DFT results

1. oP32-germanium: HSE calculated minimum direct band gap 0.85 eV, calculated E_g (with SOC) 0.83 eV
2. CaRhSbO6 in P-31c: r²SCAN volume 13.0 Å³/atom
3. Cs2GeS4 in C2/m: r2SCAN+rVV10 ΔE_f -1.01 eV per atom
4. Bi2CuSbS5 in Cmc21: r²SCAN K/μ 1.93, longitudinal sound velocity v_L 3.08 km s⁻¹, shear wave velocity 1.70 km s⁻¹, Debye-averaged speed of sound 1.90 km s⁻¹, Θ_D 197 K, glass limit of κ_lat 0.44 W/mK
5. CdMn5Cl12 in C2/m: HSE max abs(m) in Mn atomic spheres 4.51 μ_B
6. Ba3GaO5 in I4/mcm: r²SCAN fractional change in magnetic moment per fractional change in volume 0.28, bulk modulus 75.7 GPa
7. Na6MgH8 in Fm-3m: r2SCAN shifted to the HSE06 gap energy at which direct absorption first reaches 10 per micrometre 5.50 eV, direct-transition absorption coefficient α(589 nm) 0.00 per μm, ideal PCE at 0.5 μm absorber thickness (direct transitions only) 0.0 %
8. Cr3MoSe8 in Pm: r2SCAN+rVV10 average Bader charge of Cr 1.12 e, average Bader charge of Mo 1.12 e, average Bader charge of Se -0.56 e
9. Ca2Co2Ni15 in R-3m: r²SCAN calculated band gap E_g 0.00 eV
10. Sc3Ni2Cu2 in C2/m: r²SCAN closest Ni–Ni contact distance 2.34 Å, closest Sc–Ni contact distance 2.52 Å, closest Ni–Cu contact distance 2.54 Å
11. K2BaHgCl6 in R3: r2SCAN+rVV10 closest Hg–Cl contact distance 2.65 Å, closest Ba–Cl contact distance 2.98 Å, closest K–Cl contact distance 3.04 Å
12. La3GaTe2 in Fddd: r2SCAN+rVV10 average atomic basin volume of lanthanum from Bader analysis 25.1 Å3, average atomic basin volume of gallium from Bader analysis 38.2 Å3, average atomic basin volume of tellurium from Bader analysis 42.7 Å3